| Compound | Symmetry | Case | Method | Remark | Result | experiment |
|---|---|---|---|---|---|---|
| rhombohedral CdZr$_2$N | R$\bar{3}$m, rhombohedral | - | r²SCAN | - | DOS near E$_F$ (about ±0.2 eV) 0.444 states/eV per atom; average Fermi velocity 4.460 10⁵ m/s; Drude ħω_p (rms average over x, y and z) 3.986 eV; in-plane Drude plasma frequency 4.236 eV; intraband plasma frequency ω$_p$ (E ∥ c) 3.434 eV; ⟨ρλ⟩ (orientational average) 16.10 10⁻¹⁶ Ω m² | - |
| monoclinic CsKSn$_2$O$_3$ | C2, monoclinic | - | RS-DDH | - | computed E$_g$^dir 2.728 eV | - |
| tetragonal MgAl$_2$Se$_4$ | P$\bar{4}$2m, tetragonal | - | GGA-PBEsol | - | stiffness matrix element C33 52.64 GPa; stiffness matrix element C44 22.16 GPa; isotropic Poisson ratio (VRH) 0.298 | - |
| trigonal Mg$_2$Al$_2$Te$_4$Se | P$\bar{3}$m1, trigonal | +1% [1$\bar{1}$00] uniaxial strain, lateral dimensions fixed | ωB97X | - | computed E$_g$^dir 6.042 eV | - |
| orthorhombic Mg$_2$GaSi | Amm2, orthorhombic | [100] axis strained uniaxially by -0.75% | r²SCAN | - | volume per atom 19 Å3/atom | - |
| NaAl2BiO6 | R3 | - | GGA-PBEsol | - | formation enthalpy -2.1 eV atom⁻¹ | - |
| WO3 | Pbcm | +0.75% uniaxial strain along [100] | mTASK | - | computed E$_g$^dir 2.254 eV | unstrained WO3 (P21/c): smallest direct gap 3.5 eV (direct optical gap, photoelectrochemical) |
| corundum-type gallium oxide | - | - | GGA-PBEsol | - | stiffness matrix element C44 80.21 GPa; isotropic Poisson ratio (VRH) 0.310; longitudinal sound velocity v$_l$ (polycrystalline) 7.349 km/s; shear sound speed (polycrystalline) 3.853 km/s; Debye temperature from elastic constants 600.8 K | Ga2O3 (C2/m): Debye temperature 738 K; Ga2O3 (β, C2/m): Poisson's ratio 0.295 (298 K, Voigt average of measured single-crystal stiffnesses) |
| cubic ordered Mg$_{0.5}$Zn$_{0.5}$Rh | Fm$\bar{3}$m, cubic | - | GGA-PBEsol | - | electron-phonon coupling strength λ 0.252; electronic mean free path at T = 300 K 12.10 nm | - |
| rhombohedral SrY$_2$Al$_9$ | R$\bar{3}$m, rhombohedral | - | GGA-PBEsol | without LO-TO splitting | highest optical phonon frequency at Γ 376 cm^-1 | - |
| trigonal LiTlS | P3m1, trigonal | - | LDA | - | hole effective mass (harmonic mean over directions) 0.364 m₀ | - |
| rhombohedral LiLaNCl | R3m, rhombohedral | - | GGA-PBEsol | doubtful | hole effective mass (harmonic mean over directions) 1.473 m₀ | - |
| orthorhombic Rh$_2$Sn$_3$Pb | Fmm2, orthorhombic | - | BEEF-vdW | - | DOS near E$_F$ (about ±0.2 eV) 0.477 states/eV per atom | - |
| monoclinic K$_2$YScTe$_4$ | P2/m, monoclinic | - | GGA-PBEsol | doubtful | conduction-band effective mass 0.55 m₀ | - |
| monoclinic CoAuBi$_3$ | P2$_1$/m, monoclinic | - | HISS | - | volume per atom 24 Å3/atom | - |
| trigonal ordered Sr$_{0.5}$Ca$_{0.5}$SO$_4$ | P$\bar{3}$m1, trigonal | - | MACE-MPA-0 (machine-learned potential) | without LO-TO splitting | highest optical phonon frequency at Γ 1119 cm^-1 | - |
| monoclinic Ta$_2$Nb$_7$ | C2/m, monoclinic | biaxial ε$_∥$ = +2%, (100) plane | r²SCAN | - | lattice parameter a 13.25 Å; lattice parameter b 4.762 Å; lattice parameter c 5.598 Å; density 10.28 g cm⁻³; mean distance to the closest neighbouring atom 2.756 Å; shortest center-to-vertex distance in the Nb coordination polyhedron 2.733 Å | - |
| orthorhombic NiSn | Cmcm, orthorhombic | - | GGA-PBEsol | - | lowest zone-center optical phonon frequency (negative if imaginary) 104.3 cm^-1 | - |
| monoclinic SrZrP$_2$O$_8$ | C2/m, monoclinic | - | r²SCAN | - | volume per atom 14 Å3/atom | - |
| rhombohedral TlCu$_2$InCl$_6$ | R$\bar{3}$, rhombohedral | pressurized to 4 GPa | G0W0+BSE | - | exciton binding energy (lowest direct state) 0.688 eV; lowest optically allowed excitonic transition energy 3.348 eV; refractive index n at 589 nm with electron-hole interaction 2.040 | - |
| tetragonal Sc$_3$TiZn$_4$ | P4/mmm, tetragonal | - | r²SCAN | - | density 5.238 g cm⁻³; mean distance to the closest neighbouring atom 2.815 Å; lattice parameter a 3.269 Å; lattice parameter c 13.18 Å; avg. 1NN shell distance (Zn site) 3.013 Å | - |
| rhombohedral Sr$_2$AuO$_2$Br | R$\bar{3}$m, rhombohedral | lattice parameters set to Ba$_2$AuO$_2$Br values | GGA-PBEsol | without LO-TO splitting | highest optical phonon frequency at Γ 569 cm^-1 | - |
| 2H-YCuO$_2$ | - | [0001] axis strained uniaxially by +1.6% | MS-B86bl | - | volume per atom 16 Å3/atom | - |
| Si3Ge2Sn | P3m1 | -2.4% uniaxial strain along [0001] | HSE | - | mean ε$_{trans}$ 0.411 % | - |